Relaxed structures from a DFT study of interstitial O near the interface of amorphous Al2O3 on amorphous InGaZn4O7

They can include metastable forms and reference structures, such as a clean host or a free molecule. Learned potentials proposed many of the starting structures, and made any amorphous part.

A periodic cell (Al104Ga22In22O311Zn88, charge -1, net moment 1 μB), relaxed in HSE06:
547
Lattice="11 11 0 -11 11 0 0 0 25.5228" pbc="T T T"
Zn 3.576 4.394 0.034
Al 3.625 12.346 0.033
Al -7.371 12.353 0.018
Zn 3.572 15.395 0.035
Zn 0.563 1.342 0.185
O -2.43 7.762 0.168
Zn 0.561 12.336 0.184
O -5.476 14.883 0.162
O 5.52 14.883 0.167
O -2.434 18.761 0.17
Al -0.302 4.59 0.326
Al -0.3 15.586 0.327
Zn 2.249 6.976 0.353
Zn -0.474 7.905 0.42
Zn -5.905 8.64 0.358
Zn 5.095 8.634 0.367
Zn 2.242 17.982 0.365
Zn -0.476 18.909 0.415
Ga -4.343 11.503 0.492
Ga 6.654 11.503 0.499
O -3.982 9.735 0.559
O 7.014 9.735 0.57
In -3.416 5.832 0.659
In -3.418 16.826 0.66
O -7.79 8.846 0.768
O 3.206 8.839 0.765
O 3 5.615 1.417
O -4.984 7.207 1.415
O 6.017 7.199 1.42
Zn -2.377 13.3 1.418
Zn 8.626 13.301 1.422
O 3 16.615 1.422
O -7.043 12.865 1.68
O 3.956 12.863 1.692
O -0.563 1.554 1.824
O -0.563 12.554 1.824
O -3.23 3.988 2.054
O -0.131 4.483 2.108
O 0.866 7.603 2.084
In -3.252 8.46 2.1
In 7.748 8.452 2.104
O -4.125 12.364 2.098
O 6.874 12.367 2.106
O -3.231 14.988 2.057
O -0.125 15.478 2.11
O 0.872 18.601 2.084
In -5.285 14.195 2.262
In 5.717 14.198 2.259
Zn 4.463 6.521 2.377
Zn 4.464 17.53 2.371
Zn 1.364 5.705 2.56
O -2.336 6.596 2.55
Zn -8.638 8.909 2.607
Zn 2.359 8.907 2.603
Zn 1.365 16.704 2.568
O -2.328 17.592 2.555
Zn -0.273 10.898 2.808
Zn 10.728 10.892 2.804
O -1.47 9.368 2.942
O -1.47 20.36 2.941
O -9.321 10.691 2.994
O 1.68 10.688 3.016
Ga -7.954 11.961 3.03
Ga 3.049 11.96 3.043
Zn 0.332 2.797 3.147
Zn 0.334 13.795 3.149
O 4.855 4.869 3.307
O 4.869 15.88 3.302
Zn -0.524 7.693 3.522
Zn -0.524 18.685 3.519
In -2.072 4.829 3.634
O -7.215 7.912 3.616
O 3.785 7.913 3.609
O -4.053 9.582 3.626
O 6.946 9.574 3.627
In -2.07 15.822 3.639
O 2.175 2.451 3.78
O -6.604 11.022 3.827
O 4.402 11.012 3.828
Zn -4.699 11.649 3.848
Zn 6.304 11.64 3.848
O 2.176 13.45 3.791
O 1.946 5.464 4.436
Zn -5.723 8.943 4.432
Zn 5.276 8.935 4.435
O -5.434 13.542 4.353
O 5.532 13.544 4.355
O 1.952 16.461 4.443
In 3.417 3.858 4.644
Ga -2.373 10.007 4.586
Ga 8.625 9.996 4.587
In 3.435 14.862 4.625
O -0.807 3.393 4.672
O -0.801 14.389 4.678
Zn -5.264 5.725 4.835
O 0.898 8.365 4.848
O -0.742 11.157 4.788
O 10.248 11.151 4.779
Zn -5.26 16.698 4.837
O 0.895 19.355 4.852
O -1.053 6.296 5.019
O -1.046 17.288 5.025
Zn 2.589 7.317 5.061
Zn 2.593 18.32 5.074
O -3.438 5.021 5.271
Zn -10.061 10.284 5.286
Zn 0.969 10.299 5.264
O -3.431 16.012 5.279
O -3.341 11.419 5.355
O 7.654 11.41 5.354
O -4.676 7.372 5.563
O 6.319 7.357 5.553
In 0.371 4.828 5.727
Zn -6.773 11.47 5.712
Zn 4.255 11.477 5.709
In 0.377 15.822 5.732
O -2.094 8.617 5.762
O -2.103 19.606 5.766
Ga -2.903 6.858 5.9
Zn -1.598 12.543 5.941
Zn 9.394 12.549 5.92
Ga -2.909 17.847 5.907
O -6.364 15.616 6.088
O 4.627 15.64 6.084
O -5.947 9.743 6.182
O 5.063 9.738 6.193
O -8.618 11.214 6.191
O 2.405 11.235 6.186
In -4.563 14.201 6.195
In 6.428 14.225 6.179
O 1.792 3.587 6.646
In -0.285 7.917 6.585
In -0.291 18.889 6.585
O 1.794 14.595 6.676
O 3.228 7.73 6.829
Zn -4.405 10.814 6.897
Zn 6.612 10.798 6.91
O 3.211 18.738 6.852
Zn 1.501 1.657 7.023
O -5.66 12.456 7.005
O 5.364 12.457 7.008
Zn 1.517 12.672 7.013
O 8.166 13.466 7.133
Zn -5.699 8.15 7.243
Zn 5.307 8.125 7.23
O -2.824 13.446 7.165
O 0.54 6.157 7.413
O 0.729 9.489 7.407
Zn 2.782 9.593 7.424
O 0.533 17.135 7.435
O 0.681 20.485 7.409
Zn -8.26 9.598 7.455
O -0.33 1.48 7.563
O -0.302 12.482 7.586
O -2.286 6.904 7.716
O -2.286 17.888 7.722
Zn 4.681 5.102 7.977
Zn 4.669 16.124 7.975
Zn 2.321 6.775 8.215
O -4.743 15.039 8.199
O 6.237 15.045 8.191
Zn 2.307 17.778 8.236
O -4.302 9.632 8.418
O 6.736 9.641 8.447
Zn -1.306 2.862 8.544
Ga 1.97 3.823 8.511
O 5.585 6.749 8.53
O -5.419 6.764 8.543
Ga 1.952 14.84 8.534
Zn 0.038 10.829 8.602
Zn -6.766 12.189 8.589
Zn 4.237 12.181 8.565
Zn -1.304 13.845 8.578
Zn -0.028 21.827 8.602
Zn -3.707 5.616 8.841
O -8.478 13.088 8.82
Zn -4.006 13.381 8.85
Zn 6.988 13.371 8.799
O -7.197 10.303 8.933
O 3.825 10.304 8.911
O 2.549 13.115 8.856
Zn -3.698 16.613 8.873
Zn -0.75 5.717 8.965
Zn -0.763 16.697 8.997
O 3.097 5.123 9.078
In -2.756 8.497 9.107
In 8.308 8.504 9.115
O 3.1 16.124 9.112
O -2.213 4.47 9.343
O 0.396 3.993 9.415
O -2.22 15.443 9.406
O 0.391 14.993 9.457
O -1.513 10.078 9.604
O 9.451 10.133 9.677
O 2.369 7.723 9.838
O 2.291 18.73 9.849
O -5.31 12.373 9.936
O 5.671 12.419 9.926
Zn -5.347 10.226 10.095
Zn 5.699 10.246 10.103
O -2.422 13.002 10.098
O 8.547 13.05 10.072
O -9.884 10.946 10.176
O 1.151 10.928 10.218
O -0.506 7.106 10.285
O -0.597 18.129 10.278
O -3.471 7.059 10.4
Zn -5.488 7.268 10.418
Zn 5.493 7.265 10.392
O -3.492 18.098 10.395
In -8.206 9.589 10.691
In 2.84 9.595 10.672
Ga -2.461 11.301 10.76
Ga 8.558 11.387 10.84
In -8.916 12.667 10.915
In 2.148 12.659 10.913
Ga -2.581 3.675 11.116
Ga 1.142 7.212 11.075
Ga 1.044 18.251 11.081
O -6.283 8.83 11.243
O 4.755 8.842 11.233
Zn -0.263 9.766 11.249
Ga -2.573 14.656 11.18
Zn 3.485 5.039 11.266
O -3.799 10.251 11.299
O -7.347 14.133 11.287
Zn 3.443 16.105 11.265
Zn 0.408 4.39 11.386
O 7.145 10.447 11.403
Ga -5.626 13.434 11.428
Ga 5.383 13.493 11.382
O 3.668 14.172 11.438
O -4.399 14.866 11.392
O 6.601 14.897 11.369
Zn -0.243 20.968 11.364
Zn 0.378 15.367 11.451
Zn -2.018 6.924 11.709
Zn -2.076 18.007 11.741
O -1.401 4.925 11.845
O 3.479 11.308 11.782
O 4.925 6.139 11.948
O -7.756 11.247 11.888
O -1.405 15.947 11.922
O -6.066 6.13 11.952
O 1.212 8.783 12.021
O 1.158 19.809 12.034
O 1.733 5.733 12.068
O -1.214 11.213 12.108
O 9.828 11.466 12.142
O 0.707 13.562 12.107
O 1.668 16.758 12.055
O 0.745 2.661 12.159
O -1.598 8.597 12.633
O -1.607 19.726 12.625
Zn -4.539 5.303 12.803
O -2.443 13.535 12.832
Zn -4.548 16.303 12.792
O -2.53 2.628 12.891
Ga -0.78 12.74 12.924
Zn -6.33 7.832 13.004
Zn 4.716 7.856 12.984
Zn -3.25 9.576 13.034
Zn 7.711 9.6 13.043
Ga -0.786 1.996 13.132
O -5.612 12.592 13.058
O 5.601 12.665 13.139
Al -7.005 11.508 13.429
Al 4.099 11.542 13.382
O -3.05 17.386 13.541
O -3.001 6.233 13.624
Zn 0.023 8.594 13.678
Zn -0.003 19.703 13.71
Zn -1.318 5.32 13.803
Zn -1.265 16.547 13.822
O 2.987 7.568 13.882
O 2.941 18.489 13.89
Al 2.061 6.049 14.043
Zn 1.638 2.711 14.128
O -4.687 8.29 14.103
O 6.286 8.389 14.107
Ga 7.142 13.41 14.125
Zn 1.593 13.712 14.143
Zn 4.372 14.195 14.145
Al 1.896 17.001 14.064
O 2.846 4.406 14.222
O 0.26 6.691 14.233
O 3.142 12.656 14.239
Zn -6.482 14.027 14.213
O -6.788 9.945 14.331
O 4.202 10.034 14.33
O 0.587 15.442 14.307
O 2.9 15.478 14.266
O -0.43 3.779 14.382
O -4.656 15.123 14.415
O 6.229 15.059 14.366
O 0.197 17.873 14.36
O 0.195 1.307 14.458
O 0.005 12.507 14.527
O -7.852 12.585 14.46
Ga -3.109 14.072 14.494
O 7.196 10.669 14.629
O 1.21 9.769 14.748
O -3.754 10.558 14.652
O 1.263 20.693 14.839
Al -8.161 8.897 14.939
Al 2.81 8.989 14.912
O -1.653 15.058 14.932
Al -3.431 7.328 14.974
Al -3.485 18.377 14.973
Al -5.224 9.748 15.244
Al 5.753 9.802 15.27
Al 0.333 11.119 15.533
Al -10.592 11.055 15.583
O -1.977 7.889 15.831
O 7.82 12.893 15.783
O -3.131 12.884 15.913
O -2.084 18.955 15.877
O 4.362 5.703 16.027
O 1.851 5.986 15.975
Al 0.231 6.706 16.048
O -1.27 10.475 15.975
O 9.747 10.48 15.98
Al -2.898 11.173 16.015
Al 8.139 11.184 15.992
Al -0.232 14.911 16.015
O 1.934 17.055 16.041
Al -0.21 3.793 16.099
Al 3.013 4.429 16.126
Al -5.067 15.823 16.1
Al 5.946 15.77 16.076
O 4.423 16.691 16.062
O 4.616 14.227 16.182
O -6.331 14.266 16.204
Al 3.022 15.441 16.187
O -4.221 17.422 16.221
Al 0.333 17.771 16.166
O 1.523 3.285 16.262
O -4.087 6.35 16.269
O 1.537 14.292 16.28
O 3.146 8.484 16.547
O -0.892 5.446 16.575
O -7.815 8.437 16.598
O -5.634 11.167 16.563
O 5.328 11.184 16.569
O -4.735 8.855 16.706
O 6.277 8.908 16.711
O -0.73 16.56 16.792
Al -1.242 8.996 16.948
O -3.592 4.144 17.005
O 0.353 8.204 17.025
O 0.954 11.587 17.021
O -3.557 15.212 17.04
Al -1.272 20.009 16.974
O -10.054 11.563 17.096
Al -6.09 12.783 17.137
O 0.353 19.285 17.089
O -1.119 2.894 17.237
Al 4.86 12.784 17.158
O -1.039 14.019 17.295
Al 3.529 6.472 17.424
Al 3.507 17.516 17.401
Al 1.667 2.028 17.523
Al -2.47 5.407 17.512
Al 1.632 13.048 17.536
Al 7.998 13.543 17.531
Al -2.947 13.601 17.579
Al -2.319 16.357 17.608
O 7.74 10.989 17.732
Al -4.579 7.458 17.82
Al 6.453 7.454 17.785
Al 1.931 8.675 17.807
O -3.257 10.903 17.755
Al 1.951 19.7 17.846
O 3.094 4.725 17.934
Al -4.926 10.214 17.973
Al 6.08 10.234 17.977
O 3.298 12.549 17.964
O -7.667 12.563 17.952
O 3.111 15.74 17.966
O -4.769 13.342 18.247
O 6.195 13.328 18.238
O -5.985 6.589 18.464
O 5.04 6.578 18.451
O -3.218 6.608 18.598
O 2.434 7.217 18.607
O -3.191 17.584 18.568
O 2.412 18.22 18.628
O -1.449 9.42 18.669
O -1.5 20.448 18.688
O 2.198 10.046 18.839
O 1.125 2.952 18.928
O -8.758 10.06 18.872
O -2.115 12.861 19.044
O 1.159 13.935 18.983
Al -0.776 3.09 19.082
O -1.821 4.584 19.074
O -4.981 8.823 19.11
O 6.045 8.823 19.102
O 8.825 12.896 19.074
Al -0.73 14.091 19.11
Al -2.043 11.106 19.223
Al 8.952 11.14 19.241
Al 3.32 11.341 19.249
O -1.825 15.553 19.186
O -5.902 11.131 19.32
O 5.081 11.114 19.323
Al -7.657 11.374 19.264
Al 2.527 4.183 19.485
Al 2.537 15.189 19.509
Al -5.24 14.106 19.739
Al 5.762 14.104 19.739
O -4.536 4.697 20.065
O 1.159 5.302 20.063
Al -2.796 5.623 20.143
Al -5.8 5.935 20.088
Al 5.205 5.942 20.086
Al -0.964 8.492 20.068
O -7.038 14.111 20.118
O 3.972 14.113 20.128
O -4.543 15.7 20.083
O 1.152 16.301 20.082
Al -0.981 19.519 20.077
O 0.759 8.4 20.172
Al -2.822 16.64 20.174
O 0.744 19.428 20.174
Al 2.053 6.964 20.324
O -0.302 11.236 20.286
O 10.691 11.261 20.28
Al 2.036 17.968 20.337
Al 1.195 10.139 20.434
Al -9.803 10.163 20.439
O -1.631 6.983 20.471
O -1.665 18.016 20.479
O 3.585 5.585 20.634
Al -5.94 8.641 20.58
Al 5.08 8.645 20.571
O -3.217 10.822 20.563
O 7.773 10.828 20.568
O 3.583 16.578 20.652
Al -4.877 11.34 20.835
Al 6.112 11.34 20.838
O -8.537 11.443 20.808
O 2.47 11.403 20.802
O -0.457 3.043 20.929
O -7.666 8.332 20.985
O 3.348 8.332 20.971
O -0.444 14.022 20.957
O -5.136 7.155 21.207
O 5.878 7.157 21.201
O -5.083 13.059 21.157
O 5.925 13.058 21.156
Al 0.584 4.371 21.413
Al 0.583 15.363 21.427
O -1.471 9.179 21.643
Al -0.246 1.446 21.665
O -5.682 9.996 21.658
O 5.327 9.989 21.665
Al -0.235 12.422 21.671
O -1.467 20.202 21.659
Al -6.726 13.628 21.854
Al 4.284 13.626 21.857
O 2.197 3.771 22.038
O -2.618 5.548 22.02
O 2.197 14.765 22.05
O -2.624 16.567 22.043
O 1.855 6.641 22.131
O 1.849 17.643 22.143
Al -1.959 7.296 22.186
Al -2.571 10.493 22.226
Al 8.421 10.503 22.236
Al -1.962 18.309 22.2
O -10.034 10.087 22.377
O 0.969 10.064 22.375
Al 3.295 5.336 22.502
O -1.744 12.131 22.534
O 9.249 12.145 22.533
Al 3.293 16.334 22.511
Al -8.641 11.332 22.596
Al 2.367 11.316 22.588
Al -8.004 8.065 22.75
Al 2.998 8.067 22.738
O 3.977 12.147 22.781
O -7.029 12.154 22.791
O -6.274 15.08 22.82
O 4.727 15.076 22.829
O 1.073 1.634 22.929
O 1.087 12.612 22.936
O -0.201 4.814 22.956
O -3.352 7.923 23.014
O 7.644 7.944 23.017
O -4.138 11.317 23.01
O 6.858 11.32 23.022
O -0.207 15.824 22.961
Al -5.012 7.212 23.087
Al 5.99 7.217 23.088
O -6.776 6.82 23.174
O 4.228 6.823 23.161
Al -2.033 4.59 23.337
O -0.55 7.488 23.269
Al -2.033 15.591 23.342
O -0.551 18.502 23.277
Al -0.367 9.3 23.369
Al -5.913 10.569 23.379
Al 5.089 10.569 23.385
O -3.431 14.383 23.4
O 7.567 14.384 23.406
Al -0.371 20.317 23.371
O -7.722 9.843 23.481
O 3.28 9.843 23.48
Al -3.084 12.662 23.548
Al 0.837 6.358 23.644
Al 7.912 12.666 23.556
Al 0.831 17.36 23.65
Al 1.649 3.276 23.762
Al 1.657 14.263 23.767
O -2.016 9.941 23.889
O 8.98 9.955 23.902
Al -4.946 15.218 24.002
Al 6.053 15.216 24.009
O 2.288 5.096 24.08
O -5.23 8.865 24.082
O 5.765 8.866 24.091
O 2.285 16.091 24.088
O -4.453 5.876 24.221
O 1.953 7.87 24.206
O -4.454 16.879 24.22
O 1.95 18.871 24.216
Al -3.288 8.892 24.544
Al 7.71 8.9 24.553
O -7.983 13.745 24.756
O 3.021 13.737 24.764
Al -8.869 9.573 24.991
Al 2.13 9.569 24.989
O 0.399 3.169 25.092
O -1.913 4.751 25.117
O 0.311 9.531 25.08
O -5.941 11.411 25.079
O 5.056 11.411 25.086
O 0.398 14.163 25.088
O -1.915 15.745 25.123
O 0.311 20.538 25.083
O -2.969 12.48 25.271
O 8.025 12.483 25.279
O 0.358 6.155 25.412
O 0.352 17.154 25.416
O -8.817 11.328 25.462
O 2.182 11.319 25.482
